Computed values

| crystal | case | theory | remark | result |
|---|---|---|---|---|
| Ru(0001) + 15.9 F/nm² (adsorbed on the bare surface) | cell area 0.76 nm² | r2SCAN+rVV10 | this method missed its lab check on level shifts | work function 7.56 eV; change in work function from the unmodified surface 2.48 eV |
| an adlayer of BH on Mo(321) | 1.11 nm² cell | rev-vdW-DF2 | - | work function (8.1 per nm²) 4.71 eV; mean Bader charge per adsorbate (8.1 per nm²) -0.51 e; work function (10.8 per nm²) 4.97 eV; mean Bader charge per adsorbate (10.8 per nm²) -0.49 e; work function (13.5 per nm²) 4.78 eV; mean Bader charge per adsorbate (13.5 per nm²) -0.42 e |